First-principles data

CuNiF4 (space group Cmmm, #65), +3% axial strain along [100] at fixed cross-section | DFT-PBE (remark: doubtful) | mean nearest-neighbor separation 2.043 Å | minimum first-shell distance around F 2.028 Å | distance from fluorine to the furthest atom in its first coordination sphere 2.099 Å
GeSb2Te4, sheet | DFT-PBEsol | mean nearest-neighbor separation 2.966 Å | vertical distance between the top and bottom atoms 10.75 Å | unit cell dimension a 4.221 Å | mean distance between the antimony site and the 6 closest atoms 3.061 Å
TaNbV2N4 (space group Pm), +1.5% uniaxial strain along [100], other dimensions held | DFT-PBE | mean nearest-neighbor separation 2.124 Å | minimum first-shell distance around V 2.066 Å | distance from vanadium to the furthest atom in its first coordination sphere 2.263 Å
Ge2SbInS5 (space group P3m1, #156), lattice parameters set to Ge2SbGaS5 values | rev-vdW-DF2 | mean nearest-neighbor separation 2.621 Å | mean distance between the indium site and the 6 closest atoms 2.656 Å
Hg5Te3S2 (space group I4/mmm, #139), lattice parameters set to In5Te3S2 values | DFT-PBEsol | mean nearest-neighbor separation 2.801 Å | average distance from the Hg site to the atoms in its nearest-neighbour shell 2.920 Å
Ba2TiSnO6 (space group P4/mmm, #123), lattice parameters set to Pb2TiSnO6 values | DFT-PBEsol | mean nearest-neighbor separation 2.136 Å | mean distance between the barium site and the 12 closest atoms 2.830 Å
Ru3CoNi4 (space group P2/m, #10), sheared by +2.25% between the [001] and [010] axes | DFT-PBEsol | mean nearest-neighbor separation 2.503 Å | minimum first-shell distance around Ru 2.503 Å | distance from ruthenium to the furthest atom in its first coordination sphere 2.592 Å
HgBa2Ca2Zn3O8 (space group P4/mmm, #123), +1.6% axial strain along [100] at fixed cross-section | DFT-PBEsol | mean nearest-neighbor separation 2.142 Å | minimum first-shell distance around Hg 2.000 Å | distance from mercury to the furthest atom in its first coordination sphere 2.000 Å
ScAlO3 (space group R3c, #161), lattice parameters set to ScGaO3 values | DFT-PBE | mean nearest-neighbor separation 1.970 Å | mean distance between the aluminum site and the 6 closest atoms 2.018 Å
BaCaHfZrO6 (space group Pmmm, #47), lattice parameters set to BaSrHfZrO6 values | DFT-PBEsol | mean nearest-neighbor separation 2.236 Å | mean distance between the calcium site and the 12 closest atoms 2.913 Å
YTlBr4 (space group Cmmm, #65), +2.25% axial strain along [001] at fixed cross-section | DFT-PBEsol | mean nearest-neighbor separation 2.845 Å | minimum first-shell distance around Br 2.724 Å | distance from bromine to the furthest atom in its first coordination sphere 2.842 Å
TaNbC2 (space group P-6, #174), -3% biaxial strain parallel to (10-10), zero out-of-plane strain | DFT-PBEsol | mean nearest-neighbor separation 2.116 Å | minimum first-shell distance around Nb 2.134 Å | distance from niobium to the furthest atom in its first coordination sphere 2.145 Å
Y4Bi3Sb (space group Pm-3m, #221), sheared by +3% between the [110] and [001] axes | DFT-PBE | mean nearest-neighbor separation 3.148 Å | minimum first-shell distance around Bi 3.148 Å | distance from bismuth to the furthest atom in its first coordination sphere 3.148 Å
YScTa2O8 (space group P2, #3), +1.5% axial strain along [100] at fixed cross-section | DFT (LDA) | mean nearest-neighbor separation 1.960 Å | minimum first-shell distance around Y 2.191 Å | distance from yttrium to the furthest atom in its first coordination sphere 2.333 Å
Ba2SrSeO6 (space group R-3), on the lattice of Ba2SrTeO6 | DFT-PBEsol (remark: doubtful) | mean nearest-neighbor separation 2.121 Å
InAlO3 (space group Cm, #8), lattice parameters set to GaAlO3 values | DFT-PBEsol | mean nearest-neighbor separation 1.846 Å | average distance from the In site to the atoms in its nearest-neighbour shell 2.054 Å
K2HgO2 (space group I4/mmm), -3% biaxial strain in the (110) plane, other dimensions held | DFT-PBEsol | mean nearest-neighbor separation 2.174 Å | minimum first-shell distance around K 2.513 Å | distance from potassium to the furthest atom in its first coordination sphere 2.760 Å
Co3NiSi2 (space group Amm2, #38), lattice parameters set to Co3NiAl2 values | DFT-PBEsol | mean nearest-neighbor separation 2.325 Å | mean distance between the silicon site and the 14 closest atoms 2.598 Å
VSe2, nanosheet, biaxial in-plane strain ε = +2.4% | DFT-PBEsol (remark: not the ground state) | mean nearest-neighbor separation 2.474 Å | vertical distance between the top and bottom atoms 3.099 Å | minimum first-shell distance around V 2.474 Å | distance from vanadium to the furthest atom in its first coordination sphere 2.474 Å
Ba2LaNbO6 (space group C2/m), +3% uniaxial strain along [001], other dimensions held | DFT-PBE | mean nearest-neighbor separation 2.222 Å | minimum first-shell distance around Ba 2.800 Å | distance from barium to the furthest atom in its first coordination sphere 2.923 Å
TiSn3S8, nanosheet | DFT (r2SCAN) | mean nearest-neighbor separation 2.519 Å | vertical distance between the top and bottom atoms 2.952 Å | unit cell dimension a 3.609 Å | lattice parameter b 12.61 Å | mean distance between the titanium site and the 6 closest atoms 2.470 Å
SrHfC3N6 (space group R3), +0.75% shear strain between [0001] and [1-100] | DFT-PBEsol | mean nearest-neighbor separation 1.435 Å | minimum first-shell distance around N 1.226 Å | distance from nitrogen to the furthest atom in its first coordination sphere 1.232 Å
Fe6PtAu (space group P4/mmm, #123), +1.5% axial strain along [110] at fixed cross-section | DFT-PBEsol | mean nearest-neighbor separation 2.605 Å | minimum first-shell distance around Au 2.615 Å | distance from gold to the furthest atom in its first coordination sphere 2.654 Å
Ga5P2As3 (space group Cm, #8), +4.5% axial strain along [100] at fixed cross-section | DFT-PBEsol | mean nearest-neighbor separation 2.419 Å | minimum first-shell distance around P 2.386 Å | distance from phosphorus to the furthest atom in its first coordination sphere 2.446 Å